formula	symmetry	case	functional	remark	result
MgGa2SnAs4	I-42m	Tl substituting for Ga, 1 in 8	DFT (r2SCAN)	-	lattice parameter along the a axis 5.892 Å; lattice constant c 11.79 Å; average distance from the impurity site to the 4 nearest atoms 2.677 Å; volumetric strain based on volume per atom 1.811 %
nickel(II) tungstate (010) surface	P2₁/c, #14	9.3 Å film	BEEF-vdW	-	ionization potential 7.29 eV
ZrNiAuAl (101̄0) surface	P3̄m1, #164	14.7 Å film	DFT (LDA)	-	density of states within about 0.2 eV of the Fermi energy 0.639 states/eV per atom
Sc₄Ru₂ZnGa	R3̄m, #166	-	SOGGA	doubtful: it includes the strain energy of another functional's geometry	E_f -0.50 eV per atom
La₄GeAs₂	I4̄2d, #122	indium at the germanium position, 1 in 4	DFT (PBEsol)	-	substitution energy 1.25 eV
FeIrGa (101̄0) surface	P6̄2m, #189	4.1 Å film	PET-OMat-S (machine-learned potential)	-	E_surf 1.72 J m⁻²
La₂Pt₃NiGa₄	P4̄m2, #115	-	hybrid DFT (HSE06)	-	density of states within about 0.4 eV of the Fermi energy 0.569 states/eV per atom
Pt₃Se₄Te₂	Cm, #8	sheet, 2 layers	vdW-DF3-opt2	doubtful: the gap is so narrow that the bands may be crossed or inverted	calculated electronic band gap 0.08 eV
aluminium diboride (101̄1) surface	P6/mmm, #191	14.2 Å film	DFT (r2SCAN)	-	E_surf 1.50 J m⁻²
Ag₅RhCo₆Al₄	Fmm2, #42	-	hybrid DFT (HSE06)	-	calculated electronic band gap 0.00 eV
CaAgGe₂	P2₁/m, #11	-	DFT (r2SCAN)	-	calculated electronic band gap 0.00 eV
SnSeTe	Pnma	-	PBEsol+D3	-	density of states within about 0.4 eV of the Fermi energy 0.281 states/eV per atom
BiN9	P-1	O substituting for N (site 1 of 9), 1 in 36	HSE06+D3(BJ)	-	calculated largest eigenvalue gap in the neighborhood of the Fermi level 2.716 eV; calculated HOMO-LUMO gap 0.000 eV
In3Ga5P4As4	Cm	-	MACE-MPA-0+D3(BJ) (machine-learned potential)	-	incompressibility 72 GPa
Zr2CoGe2	C2/m	(010) surface, 3.9 Å film	r2SCAN+rVV10	-	E_surf 2.29 J m⁻²
HfAlC₂ (110) surface	P4/mmm, #123	11.3 Å film	optB88-vdW	doubtful: it includes the strain energy of another functional's geometry	E_surf 1.57 J m⁻²
Sn₅SiGe₆	P1, #1	neutral germanium-on-tin antisite (next to 1 Ge, 2 Si and 1 Sn), 24-atom cell, from the pure elements	hybrid DFT (HSE06)	doubtful: it includes the strain energy of another functional's geometry	defect formation enthalpy ΔHf -0.01 eV
Fe₂CoNi₅	Pbam, #55	-	DFT (r2SCAN)	-	density of states within about 0.4 eV of the Fermi energy 0.536 states/eV per atom; spin polarization around the Fermi energy -49.59 %; maximum local spin moment 3.133 μ_B
Co₂Hf₃Si₄ (110) surface	C2/m, #12	14.2 Å film	hybrid DFT (HSE06)	-	work function 3.69 eV
V₂W₃Sn	Cmmm, #65	-	DFT (PBEsol)	-	E_f 0.20 eV per atom
RhAuGa3	C2/m	(110) surface, 8.7 Å film	hybrid DFT (HSE06)	doubtful: it includes the strain energy of another functional's geometry	E_surf 0.79 J m⁻²
KRuO₃	R3̄m, #166	-	PBEsol+DMFT	-	maximum long-time d-shell magnetic moment in the paramagnetic phase 0.276 μ_B; maximum instantaneous local moment of a d shell 1.617 μ_B; quasi-particle mass in units of the bare band mass 1.258
Pt₅NiGeSi₂ (010) surface	Amm2, #38	11.5 Å film	r2SCAN+rVV10	doubtful: it includes the strain energy of another functional's geometry	E_surf 1.86 J m⁻²
Y₂VO₅	C2/c, #15	tungsten at the yttrium position (6-fold site), 1 in 8	HISS	doubtful	calculated largest eigenvalue gap in the neighborhood of the Fermi level 1.597 eV
ZrNiCuSi2	I-4m2	(100) surface, 3.7 Å film	hybrid DFT (HSE06)	-	calculated electronic band gap 0.00 eV
BaCa₂Mg	P4/mmm, #123	zinc at the magnesium position, 1 in 8	DFT (r2SCAN)	-	lattice parameter along the a axis 3.970 Å; lattice constant c 10.60 Å; average distance from the impurity site to the 8 nearest atoms 3.306 Å; volumetric strain based on volume per atom -1.426 %
CoCuF₆	C2/m, #12	silver at the copper position, 1 in 4	rVV10	-	density of states within about 0.4 eV of the Fermi energy 0.598 states/eV per atom; spin polarization around the Fermi energy -46.40 %; maximum local spin moment 2.403 μ_B
montebrasite (LiHAlPO₅)	-	neutral vacant aluminum site (site 2 of 2), 36-atom cell	r2SCAN+rVV10	doubtful: differences from other cells or methods may come from unequal k-meshes, smearings or other settings	maximum local spin moment 0.411 μ_B
post-perovskite magnesium metagermanate	Cmcm, #63	indium at the germanium position, 8.33% In	r2SCAN+D3(BJ)	-	net spin magnetic moment per cell 1 μ_B; maximum local spin moment 0.095 μ_B
Mg₄GaPb	P4/mmm, #123	-	MS-PBEl	-	mean atomic volume 25.1 Å^3/atom
Mg₂CuGa₈	Cmmm, #65	aluminum at the gallium position (site 2 of 3), 1 in 24	DFT (r2SCAN)	-	lattice parameter along the a axis 5.871 Å; unit-cell edge length b 5.988 Å; lattice constant c 10.81 Å; average distance from the impurity site to the 12 nearest atoms 2.908 Å; volumetric strain based on volume per atom -0.240 %
neptunium(III) bromide (0001) surface	P6₃/m, #176	6.5 Å film	hybrid DFT (HSE06)	-	total magnetic moment per atom 1.00 μB/atom